According to r²SCAN, La2Lu3ZrGa4 in C222 has a formation energy per atom of -0.50 eV per atom.
At the MACE-MPA-0 (machine-learned potential) level, Pb2PtSeS2 in C2/c shows a volume of 24.5 Å³ per atom.
According to evGW@r²SCAN, GaBNAs in P-6m2 (+0.5% biaxial strain in the (0001) plane) has a computed energy band gap of 0.38 eV.
According to LAK, Mg4BiSbN6 in Cm (remark: doubtful: it includes the strain energy of another functional's geometry) has a formation energy per atom of -0.38 eV per atom.